Task: estimate the HSE06 result for tetragonal MgHfTiAg (P4mm, no. 99) (remark: doubtful: it includes the strain energy of another functional's geometry).
Answer: energy of formation -0.06 eV/atom

Task: estimate the MACE-MPA-0 (machine-learned potential) result for CuAuIn3 (P2/m).
Answer: energy of formation -0.05 eV/atom

Q: What does mBEEF give for orthorhombic Co2Fe3Sn3 (Pmmm, no. 47) (remark: doubtful: it includes the strain energy of another functional's geometry)?
A: The energy of formation is 0.10 eV/atom.

Q: What does HSE06 give for tetragonal FeCu3 (I4/mmm, no. 139)?
A: The energy of formation is 0.07 eV/atom.

Task: estimate the HSE06 result for orthorhombic RuPd3Ir2Si3 (Ima2, no. 46) (remark: doubtful: it includes the strain energy of another functional's geometry).
Answer: energy of formation -0.63 eV/atom

Q: What does rMS-RPBEl give for hexagonal Pd2Sn3 (P63/mmc, no. 194)?
A: The energy of formation is -0.50 eV/atom.

Task: estimate the OFR2 result for Zr6N (P-31m) (remark: doubtful: it includes the strain energy of another functional's geometry).
Answer: energy of formation -0.59 eV/atom

Task: estimate the MS1 result for rhombohedral Ca4CdSn2 (R-3m, no. 166) (remark: doubtful: it includes the strain energy of another functional's geometry).
Answer: energy of formation -0.58 eV/atom

Q: What does RPA@r2SCAN give for trigonal W2SSeTe2 (P3m1, no. 156)?
A: The energy of formation is -0.40 eV/atom.

Task: estimate the RPA@r2SCAN result for cubic IrRh7 (Fm-3m, no. 225).
Answer: energy of formation -0.03 eV/atom

Task: estimate the HSE06 result for tetragonal MgTiRh4Zn2 (P4/mmm, no. 123) (remark: doubtful: it includes the strain energy of another functional's geometry).
Answer: energy of formation -0.82 eV/atom

Q: What does HSE06 give for rhombohedral YNiAl4Ga2 (R-3m, no. 166)?
A: The energy of formation is -0.40 eV/atom.